First-principles data

We ran r²SCAN+U on LaYFeVO6 (P21) and found that its volume per atom is 11.8 Å³ per atom.
We ran r²SCAN+rVV10 on Zn3Sn3P4 (#1) and found that its net magnetization is 0.00 Bohr magnetons per atom.
When Nb2CS (#164) (treated as non-magnetic) is calculated with DFT-r2SCAN, the heat of formation is -0.89 eV atom⁻¹.
When Sn4WSiO9 (#82) is calculated with DFT-r2SCAN, the net magnetization is 0.00 Bohr magnetons per atom.
When Ti2FeN (#129) is calculated with DFT-r2SCAN, the net magnetization is 0.14 Bohr magnetons per atom.
When Sc3Se3S (#8) is calculated with r²SCAN+rVV10, the heat of formation is -2.04 eV atom⁻¹.
When Y4Mg4Co7Ir (#35) is calculated with DFT-PBEsol (remark: the magnetic order is undecided), the maximum magnetic moment on an individual atom is 1.38 μB, the μ_0M_s is 0.34 T, the absolute value of the spin polarization at EF is 40 % and the lowest energy among non-FM spin configurations, referenced to FM is 1 meV per magnetic atom.
We ran DFT-r2SCAN on LiCu3Ga4S8 (#81) and found that its heat of formation is -0.83 eV atom⁻¹.
When Cu5Si2S (#63) is calculated with DFT-r2SCAN, the volume per atom is 14.2 Å³ per atom.
We ran DFT-PBEsol on antiperovskite Co3SnC and found that its mass per unit volume is 9.38 g/cm³, its energy above the convex hull of competing phases is 6 meV/atom and its electronic density of states at the Fermi level N(EF) is 0.79 per eV per atom.
When TiCrIr2 (#139) is calculated with DFT-r2SCAN, the bulk modulus B0 is 241 GPa.
When HgSn2As2 (#164) is calculated with r²SCAN+rVV10, the heat of formation is 0.01 eV atom⁻¹.
We ran r²SCAN+rVV10 on GaSe (#187) and found that its shear modulus is 20 GPa and its Young modulus is 49 GPa.
When Zr2SnO5 (P-1) is calculated with r²SCAN+rVV10, the mass per unit volume is 5.87 g/cm³, the energy above the convex hull of competing phases is 59 meV/atom and the E_coh per atom is 6.87 eV atom⁻¹.
We ran DFT-r2SCAN on Pd6GeSb2 (#189) and found that its volume per atom is 16.7 Å³ per atom.
When ZnNi2ZrO5 (#143) is calculated with r²SCAN+U, the net magnetization is 0.00 Bohr magnetons per atom.